Simulation summary

Task: estimate the HSE06 with charge correction, and PBE+U band edges corrected to HSE06 result for the Ca point defect in the AlN host.
Answer: energy level above the valence-band maximum (VBM) 1.246 eV